Q: What does HSE06+D3(BJ)//r2SCAN+rVV10 give for a 6-atom Rh cluster on hydroxylated monoclinic HfO2(-111), with 2.3 terminal OH and 2.3 bridging OH per nm² (lowest form found, unreacted with the surface) (remark: the same calculation in r2SCAN+rVV10 missed its lab check)?
A: The average binding energy per atom of the supported cluster, free-atom reference (positive = bound) is 3.13 eV.

Task: estimate the r2SCAN+rVV10 result for EtSH adsorbed on amorphous Si3N4 with 4.3 F and 4.3 NH per nm² (molecular adsorbate, areal density 0.86 nm⁻²) (remark: one small patch, and a learned potential made the glass; the surface is metastable, as it has a lower form).
Answer: E$_{def}$(surface) 0.03 eV, adsorbate deformation energy 0.01 eV, ΔE$_{int}$ of the deformed adsorbate and slab -0.62 eV and ΔE$_{c}$,nl on adsorption (nonlocal dispersion term) -0.30 eV

Task: estimate the HSE06 result for cation-deficient wurtzite ZnO with 4.17% of cation sites vacant to compensate Sc on 8.33% of cation sites (zero stress, one Zn$_{42}$Sc$_{4}$O$_{48}$ special quasirandom structure (SQS)) (remark: the same calculation in r2SCAN+rVV10 missed its lab check).
Answer: optical dielectric constant normal to the c-axis 3.62 and extraordinary component of the high-frequency dielectric tensor, E ∥ c 3.66

Q: What does RPBE ΔSCF on r2SCAN+rVV10 geometries give for an Ir atom (bonded to 5 C, and to 3 Ir of the surface) of intact adsorbed (1,3-cyclohexadiene)(methylcyclopentadienyl)iridium on pristine Ir(111) (surface concentration Γ = 0.98 nm⁻²) (remark: not checked against measurements; partly dissociated, with a bond stretched by over 18%; less sure for a transition metal in a compound)?
A: The core-level Ir 4f7/2 binding-energy shift (relative to Ir bonded to 9 C in gaseous Ir(MeCp)(chd), after adding the adsorbate-free surface's work function) is -0.33 eV.

Q: What does HISS give for a Si vacancy with added 3 H near the interface of Si2N2O on Si(001) (3.5 Å into the Si from interface 1) (remark: one site in one model; a broken-symmetry spin state; includes a wider rearrangement of the stack; not checked against measurements)?
A: The binding energy against dissociation into 3 free H atoms (positive = bound), with charge 0 conserved is 10.54 eV.

Q: What does LAK on r2SCAN geometries give for an O atom (bonded to 2 Ga and 1 Zn; 3.31 Å from the defect) at an O vacancy (charge 0; the missing O was bonded to 1 Ga and 3 Zn; nearest metals Zn at 1.5 Å, Ga at 2.2 Å, Zn at 2.4 Å, Zn at 2.6 Å and Ga at 3.1 Å) in a-InGaZnO (In:Ga:Zn = 1:3:6) (remark: such values missed their lab check; a learned potential made the glass; it may ionize in a larger cell)?
A: The ¹⁷O quadrupole coupling C_Q (eQV_zz/h) is 2.80 MHz.

Task: estimate the RPBE//r2SCAN+rVV10 result for the reaction NH3(g) + Cl* → NH2* + HCl(g) (exchange with a surface group; the molecule's H atom bonds to the surface group's Cl atom, and the rest of the molecule stays on the surface) at a surface Ga atom on otherwise clean GaN(11-20) (a neighbouring N bears H, 1.14 nm² cell) (remark: not checked against measurements; no saddle was found; the barrier may be largely the molecule's release from another site).
Answer: reaction barrier with respect to the adsorbed initial state 2.15 eV

Task: estimate the PBEsol result for the band of the Hf-O stretch of OH bonded to Hf (the higher in wavenumber of 2 such; one mode per cell) at the reacting site after the step O-H* + O-Hf(OH)3* → (O)2Hf(OH)2* + H2O (earlier: HfCl4 binds at O-H and loses Cl as HCl, then H2O replaces the grafted group's Cl with OH, releasing HCl (three times)) on a-SiO$_{2}$ with 4.1 surface OH sites per nm² (simulation cell of 1.5 nm²) (remark: such values missed their lab check in r2SCAN+rVV10; one small patch, and a learned potential made the glass; the product may have lower forms).
Answer: harmonic normal-mode frequency 716 cm⁻¹

Task: estimate the HSE06 on r2SCAN geometries result for cubic SrTiO$_{3}$ (Pm-3m) with Sb at 6.25% of the Ti positions and a dopant density of 1.0 × 10²¹ /cm³ (neutral dopants in a periodic supercell, undoped r2SCAN lattice parameters, without SOC) (remark: this method missed its lab check; forms that distort the whole host were lower).
Answer: Fermi level position above the VBM 3.649 eV, electron optical mass 0.709 m0 and bare plasma energy 1.43 eV

Task: estimate the transition-state theory on HSE06-D3(BJ)//r2SCAN+rVV10 result for the reaction C3H8(g) → CH(CH3)2* + H* (dissociative adsorption; CH(CH3)2 goes to the Al atom and H to the N atom) at two bonded surface atoms (bare Al and bare N) on bare AlN (11$\bar{2}$0) surface (simulation cell of area 1.07 nm²) (remark: r2SCAN+rVV10 missed its lab check on barriers).
Answer: decadic logarithm of the rate of passage over the barrier (s⁻¹ per empty site) starting from gas at 1 Torr and 1100 °C -1.1, decadic logarithm of the rate of passage over the barrier (s⁻¹ per empty site) starting from gas at 1 Torr and 1350 °C -0.6, decadic logarithm of the rate of passage over the barrier (s⁻¹ per empty site) starting from gas at 1 Torr and 1600 °C -0.1, log10 of the first-order rate constant in s⁻¹ for barrier crossing from the adsorbed state at 1100 °C 7.0, log10 of the first-order rate constant in s⁻¹ for barrier crossing from the adsorbed state at 1350 °C 7.8 and log10 of the first-order rate constant in s⁻¹ for barrier crossing from the adsorbed state at 1600 °C 8.4

Task: estimate the r²SCAN result for a Ga atom (bonded to 5 O at 1.87 to 2.02 Å) in amorphous In-Ga-O with In:Ga = 1:1 (quenched, defect-free, sample ID 8) (remark: such values missed their lab check; a learned potential made the glass).
Answer: ⁷¹Ga quadrupolar coupling constant C_Q 15.5 MHz and quadrupolar asymmetry parameter η$_{Q}$ 0.71

Q: What does LAK on r2SCAN geometries give for Zn$_{2}$SnO$_{4}$ (P$_{4122}$) with 25% of the Sn sites occupied by Hf (3.1×10²¹ cm⁻³) (neutral dopants in a periodic supercell, undoped r2SCAN lattice parameters, without SOC) (remark: the same calculation in HSE06 missed its lab check)?
A: The calculated ΔE$_{g}$ on doping (host-like band edges) is 0.300 eV.

Q: What does r2SCAN-D4//ωB97X-D3(BJ) give for the gas-phase dissociative ionization e⁻ + Sc(vinyl)3 → Sc(vinyl)2⁺ + C2H3 + 2 e⁻ (remark: not checked against measurements)?
A: The E$_{th}$ (thermochemical, 0 K) is 8.88 eV.

Task: estimate the r2SCAN ΔSCF on r2SCAN+rVV10 geometries result for an O atom (in CH2O2; bonded to C, and to Si of the surface) of reacted HCOOH (inserted into a surface Si-Si bond) on silicon (100) surface (2×1) whose dimers each carry one hydrogen atom and one NH$_{2}$ group, with all the groups on the same side of the row (surface concentration Γ = 0.85 nm⁻²) (remark: other products may be lower).
Answer: O 1s binding energy (referenced to the vacuum level of the adsorbate-free surface, calibrated to one measured line) 535.93 eV

Q: What does r²SCAN give for a Zn atom (bonded to 4 O; 3.44 Å from the defect) at an O vacancy holding one H (charge +1; as H on metal; the missing O was bonded to 1 In and 3 Zn; nearest metals Zn at 2.0 Å, Zn at 2.1 Å, In at 2.4 Å, Zn at 2.8 Å and Zn at 3.4 Å) in amorphous In-Zn-O with In:Zn = 1:3 (remark: such values missed their lab check; a learned potential made the glass)?
A: The C_Q (e²qQ/h) of ⁶⁷Zn is 10.5 MHz and the quadrupolar asymmetry parameter η$_{Q}$ is 0.55.

Task: estimate the r2SCAN+rVV10 on rev-vdW-DF2 geometries result for an ordered monolayer of the silanetriol C11H26O3Si (O-H* + R-Si(OH)3 → O-Si(OH)2R* + H2O, R = undecyl) on 4H-SiC(0001):OH, with a 1:1 ratio of OH to top-layer Si atoms (surface density 4.07 molecules per nm², 1 in each cell) (remark: not checked against measurements; on the hexagonally stacked one of this polytype's two terraces; the silanes aren't cross-linked).
Answer: reaction energy per molecule relative to the uncoated surface and gas-phase molecules (negative = favorable) -1.33 eV